RuGe in Pm-3m, cubic by r2SCAN → formation energy per atom -0.21 eV per atom
HfPd2Ag in I4/mmm, tetragonal by r2SCAN → formation energy per atom -0.58 eV per atom